Calculated properties

Within r²SCAN, Sr₂Pd₁₂P₇ (P3̄, #147) is found to have a mass density of 8.22 g/cm3, an E_hull (compound itself excluded from the hull) of 24 meV/atom, an atomization energy per atom of 4.33 eV atom⁻¹ and a density of states at the Fermi level of 0.54 per eV per atom.
Within r²SCAN+rVV10, Be₂AlSbTe₂ (Imm2, #44) is found to have a magnetic moment per atom of 0.00 μB per atom.
PrPa₂O₆ (P3̄m1, #164) was studied in r²SCAN, where its E_form equals -3.92 eV atom⁻¹.
Ta₂Co₃Si(202̄1) surface (P6₃/mmc, #194) was studied in r²SCAN, where its surface formation energy equals 2.85 J/m².
Within optB86b-vdW, NaLi₈Sb₃ (P3̄m1, #164) is found to have a mass density of 3.39 g/cm3 and an E_hull (compound itself excluded from the hull) of 3 meV/atom.
Within r²SCAN, ScHfGe₄ (C2/m, #12) is found to have an E_form of -0.55 eV atom⁻¹.
Within r²SCAN+rVV10, YbCl₂(0001) surface (P3̄m1, #164) is found to have an E_vac − E_VBM of 3.49 eV.
Within r²SCAN, zircon-type LuAsO₄(100) surface is found to have a surface formation energy of 0.74 J/m².